DFT results

Calculations on the (001) face of Bi4SeS5 in C2/m, No. 12 (top layer a half-occupied layer of S, then S and Bi) with r2SCAN+rVV10 yield a tensile surface stress τ averaged over in-plane directions of 0.0 N/m.